Computed values

compound; space group; theory; remark; formation energy [eV/atom]
PbGe5Si2; Pmm2, #25; DFT (r2SCAN); -; 0.12
V6C3N; R3, #146; DFT-LDA; doubtful: it includes the strain energy of another functional's geometry; -0.75
Ba2SeH2; I4/mmm, #139; DFT (r2SCAN); -; -1.30
MgZrPdAg; F-43m; DFT (r2SCAN); -; -0.41
Lu2Mg; P63/mmc; SevenNet-0 (machine-learned potential); -; 0.02
SrRhZnAl2; I4mm, #107; PET-OMat-S (machine-learned potential); -; -0.48
Ti2Sn2O7; C2/m, #12; TM; doubtful: it includes the strain energy of another functional's geometry; -2.26
Zr3Hf3Ge2Si; P-62m; PET-OMat-S (machine-learned potential); -; -0.71
CoSi2Al6; P-62m; BEEF-vdW; -; -0.14
ZrZn; P4/mmm, #123; r2SCAN+D3(BJ); -; -0.33
RbAgGaF6; C2; PET-MAD-S 1.6 (machine-learned potential); -; -2.40
GaAl4AsSb4; R3m, #160; hybrid DFT (HSE06); -; -0.31
TaCu2; I4/mmm; optB88-vdW; -; 0.10
Ca2Zr3O8; C2/m, #12; DFT-LDA; -; -3.70
In2SnTe; I-42d, #122; DFT (r2SCAN); -; -0.24
PdNi2InSb; P3m1, #156; DFT (r2SCAN); -; -0.25
Pt2InF8; C2/m; r2SCAN+rVV10; -; -1.79
Ta3NbW2Ru2; Pmm2, #25; vdW-DF-cx; doubtful: it includes the strain energy of another functional's geometry; -0.24
Ba2Ca2SiGeO8; Pm, #6; r2SCAN+rVV10; doubtful: it includes the strain energy of another functional's geometry; -3.05
SrLa2SnO6; R-3, #148; SevenNet-l3i5 (machine-learned potential); -; -2.77
SrAg2GeSi; I4mm; hybrid DFT (HSE06); doubtful: it includes the strain energy of another functional's geometry; -0.30
Mg3RhCd2; P4/mmm, #123; DFT (PBEsol); -; -0.26
Sn5STe4; C2/m, #12; DFT (PBEsol); -; -0.31
KCa2InI6; R3, #146; DFT-LDA; -; -1.69
K2GaScO4; P2/m, #10; DFT-LDA; doubtful: it includes the strain energy of another functional's geometry; -2.57
La4Ga2Al4SnGe; Imm2; hybrid DFT (HSE06); -; -0.75
CaInSiH; P3m1, #156; DFT-LDA; -; -0.32
AgPSnS4; Imma, #74; DFT-LDA; doubtful: it includes the strain energy of another functional's geometry; -0.26
Pd8B3C; P422, #89; DFT (r2SCAN); -; 0.15
Ti2NbIr; P4_2/mmc, #131; SevenNet-l3i5 (machine-learned potential); -; -0.53
CaPbTe2; R-3m, #166; DFT-LDA; -; -1.00
KAsS2; P-3m1; PET-OMAD-S+D3(BJ) (machine-learned potential); -; -0.71